Computed values

rev-vdW-DF2//r²SCAN+rVV10 run on amorphous WO3, OH coverage 4.1 nm⁻² (native WOx model), bis(ethylcyclopentadienyl)ruthenium adsorbed on a full inhibitor layer of acetic acid (bound by AcOH + OH* → C2H3O2* + H2O; 3.4 per nm²), 1.46 nm² cell (remark: not checked against measurements; may be too low, as electrons probably enter the slab's coarsely sampled conduction band; one patch of a glass that a learned potential made) finished: ΔE_ads for the molecularly adsorbed state (negative = stable) = -0.79 eV
binary-encounter-Bethe (BEB) theory on Hartree-Fock orbitals with an ωB97M-V threshold run on gaseous ZnCl2(thf), name: dichloro(tetrahydrofuran)zinc (remark: not checked against measurements) finished: total electron-impact ionization cross section at 100 eV = 19.1 Å², total electron-impact ionization cross section at 200 eV = 15.6 Å², total electron-impact ionization cross section at 500 eV = 9.50 Å², total electron-impact ionization cross section at 1000 eV = 5.89 Å²
rev-vdW-DF2 on r²SCAN+rVV10 geometries run on single Re atom on freestanding 1T-PtSe2 monolayer with one Se vacancy in the top Se layer (remark: the same calculation in r2SCAN+rVV10 missed its lab check; a second code binds it more weakly) finished: ETS (through-sheet penetration, free atom = 0) = -3.46 eV
HSE06 run on monoclinic HfO2 (P21/c, monoclinic), C_O defect, on the O site with 3 Hf neighbours at a mean 2.08 Å, net spin 1 μB at charge +5 and 0 μB at charge +4 (remark: it has rearranged away from the named sites; one charge is never the lowest (negative U); such values missed their lab check) finished: energy released on relaxing charge state +4 from the equilibrium geometry of charge state +5 to its own = 2.93 eV
r²SCAN+rVV10 run on acetone adsorbed on Si0.5Ge0.5(100)-(2×1), with one H on each dimer atom, coverage 0.82 per nm², intact (remark: one random arrangement of the alloy; at best metastable, as a reacted form is lower in r2SCAN+rVV10) finished: adsorbate net charge from Bader analysis = -0.03 e, E_vac(after adsorption) − E_vac(before adsorption) = -0.75 eV
r²SCAN+rVV10//rev-vdW-DF2 run on the reaction Rh(EtCp)(chd)* → Rh(EtCp)* + chd* on Rh(211), chd: 1,3-cyclohexadiene (remark: this method puts whole depositions too far uphill; the slab's lower magnetic state isn't used) finished: reaction energy E_rxn, non-interacting separate adsorbates = -1.86 eV
LAK run on orthorhombic MgNiGe (Pnma, orthorhombic), r2SCAN structure, axes b < a < c finished: specific Sharvin conductance, (111) plane = 0.579 ×10¹⁵ S/m²
harmonic transition-state theory on rev-vdW-DF2 run on decomposition of N2* to 2 N* on Si-terminated CoSi2(111) (remark: this method missed its lab check on barriers; the surface itself rearranges; a much lower path may exist) finished: lg(k_fwd/s⁻¹) at 200 °C = -13.3, lg(k_fwd/s⁻¹) at 300 °C = -9.5, lg(k_fwd/s⁻¹) at 400 °C = -6.7, log10 of the reverse rate coefficient in s⁻¹ per surface site at 300 °C, for unit coverages of the reacting species = 2.2, common logarithm of the reaction probability per molecule striking the surface from the gas at 300 °C = -21.8
PBE0-D3(BJ)//ωB97X-D3(BJ) run on the gas-phase dissociation C2F5 → CF3 + CF2, parent molecule: pentafluoroethyl radical (remark: not checked against measurements) finished: 0 K bond dissociation energy = 2.58 eV
rev-vdW-DF2//r²SCAN+rVV10 run on a-SiO2 (4.1 Si-CH3/nm²), etch step (*O)3Si(CH3) + HF(g) + NH3(g) → (*O)3SiF + CH4(g) + NH3(g) (HF replacing CH3, with NH3 as the proton's relay), at the Si that starts bonded to O at 1.61, O at 1.64, O at 1.66 and C at 1.84 Å, whose 1.84 Å bond breaks, 1.45 nm² cell (remark: not checked against measurements; one patch of a glass that a learned potential made; one site of one small amorphous model) finished: total binding energy of the two coadsorbed reactants relative to the free molecules and surface (negative if bound) = -1.13 eV
PBE0-D3(BJ)/SMD//B3LYP-D4 with 12 explicit outer waters run on aqueous equilibrium [NbO(OH)4(H2O)]⁻ + C3H4O4 ⇌ [NbO(C3H2O4)(OH)2(H2O)]⁻ + 2 H2O, ligand, in any protonation state: malonate (remark: not checked against measurements, and ωB97M-V/SMD's mean absolute error on binding constants is 1.8 log units) finished: log10 equilibrium constant (25 °C) = 10.2
r²SCAN+rVV10 on rescaled rev-vdW-DF2 geometries run on substitutional In at the Sc site 2.6 Å below the Al/Sc-terminated Al3Sc(111) surface, In relaxes off the site (remark: the same calculation in rev-vdW-DF2 missed its lab check on pure metals) finished: substitution energy of In for Sc (In referenced to gas-phase InH3 minus 3/2 H2, Sc to solid Sc) = 0.89 eV, E_segr from a like site at 4.9 Å depth to this site (negative if exothermic) = -0.71 eV
r²SCAN+rVV10//rev-vdW-DF2 run on CH3CH(CH3)NC(CH3)NC(CH3)CH3 on Ni-terminated δ-Ni2Si(100), axes b < a < c (remark: the same calculation in rev-vdW-DF2 missed its lab check) finished: adsorption energy E_ads (negative = bound) = -2.80 eV, formation energy relative to CH4(g), NH3(g) and H2(g) = 6.14 eV
rev-vdW-DF2 run on 5-layer stack of WSe2 in AbA BcB AbA BaB CbC stacking, sites lettered from the bottom, anions in capitals (remark: not checked against measurements) finished: valence-band maximum (VBM) vs. vacuum above the slab = -5.019 eV, EC − E_vac,top = -3.978 eV
ωB97M-V//ωB97X-D3(BJ) run on gaseous W(NtBu)(NMe2)⁺, singlet, cation of: (tert-butylimido)(dimethylamido)tungsten (remark: a ground state's spin is unsure; spin-contaminated) finished: triplet energy relative to the singlet (without ZPE) = 0.13 eV
HSE06 run on wurtzite GaN with 12.5% Li and 12.5% Nb on the cation sublattice, stress-free, one quasi-random Ga36Li6Nb6N48 cell (remark: not checked against measurements) finished: cell parameter a = 3.253 Å, c-axis length = 5.109 Å
HISS run on oxygen vacancy complexed with NH in the vicinity of the SiO2/InGaZnO4 interface (both amorphous, model 2), 1.2 Å into the amorphous InGaZnO4 from interface 1 (remark: one site in one model; the same calculation in HSE06 missed its lab check) finished: +1/0 CTL referenced to the VBM of amorphous InGaZnO4 = 1.05 eV
a collision-limit estimate on ωB97M(2)//PBE0-D3(BJ) with Lindemann falloff run on gas-phase reaction Mo((CH3)3CN)2Cl2 → Mo((CH3)3CN)2Cl + Cl (remark: not checked against measurements) finished: log₁₀ kub (s⁻¹), upper bound at T = 300 °C and p(N2) = 100 Pa = -20.1
RPBE+D4 run on coincidence interface of Cu(111) with two sheets of graphene, matched at 12:13 surface cells, rotated by 16.1°, graphene strained by -1.5% and -1.5% (remark: not checked against measurements; an idealized interface) finished: work of separation for cleavage within the Cu, with its interfacial layer left attached = 4.00 J m-2
harmonic transition-state theory on optB88-vdW//rev-vdW-DF2 run on the reaction C2H4* → 2 CH2* on Mo/N-terminated β-Mo2N(001) (remark: the same calculation in rev-vdW-DF2 missed its lab check on barriers) finished: lg(k_fwd/s⁻¹) at 200 °C = -1.9, lg(k_fwd/s⁻¹) at 300 °C = 0.8, lg(k_fwd/s⁻¹) at 400 °C = 2.7, log10 of the reverse rate coefficient in s⁻¹ per surface site at 300 °C, for unit coverages of the reacting species = 0.4, common logarithm of the reaction probability per molecule striking the surface from the gas at 300 °C = -3.2
r²SCAN+rVV10 run on clean Ge(001)-(2×1), reaction BH3(g) → BH2* + H* (dissociative adsorption; BH2 goes to the Sn atom and H to the Ge atom) at the two atoms of one dimer (bare Ge and bare Sn), 2.56 nm² cell finished: d_B-Sn (new bond, final state) = 2.21 Å, d_H-Ge (new bond, final state) = 1.55 Å
rev-vdW-DF2 with spin-orbit coupling run on WSe2 monolayer supported on a polar α-In2Se3-like Ga2Se3 monolayer, 2×2 on √3×√3 cells, rotated by 30°, the polar layer strained to fit, the polar layer's dipole away from WSe2, which lies on its sixfold side (remark: not checked against measurements; rough, as the gap is nearly or fully closed) finished: valence band maximum relative to the vacuum above (at K in the supercell's folded zone) = -5.101 eV, layer 1 character of the valence-band maximum (bottom layer = 1) = 2 %, layer 2 character of the valence-band maximum (bottom layer = 1) = 98 %, conduction band minimum at the supercell Γ point relative to the vacuum level above = -5.016 eV, projected weight of the lowest-energy conduction band state on layer 1 from the bottom = 87 %, projected weight of the lowest-energy conduction band state on layer 2 from the bottom = 13 %
r²SCAN+rVV10 on rescaled rev-vdW-DF2 geometries run on outward hopping of H at the Al termination of RuAl(100), 1.4 H atoms/nm², from its most stable site 2.15 to 4.3 Å deep to that up to 2.15 Å deep (remark: not checked against measurements) finished: effective barrier for the overall process, ZPE not included = 0.23 eV
PBEsol run on theta-CuAl2 (I4/mcm), Cr on Cu's site (remark: not checked against measurements) finished: relaxation volume = 2.1 Å^3, site-projected magnetic moment at the solute, μ_solute = 1.5 Bohr magnetons, difference in total spin moment between the defective and perfect supercells, M(defect) − M(perfect) = 1.8 Bohr magnetons, dE_f/dε for biaxial strain in the (001) plane, tension positive = -45 meV/%, formation energy change per unit tensile strain under [100] uniaxial stress = -15 meV/%